Computed values

crystal	symmetry	functional	magnetic moment [μ_B/atom]
Gd4O5	Iba2	r2SCAN	0.0
La2PdGe2	I41md	PBEsol	0.0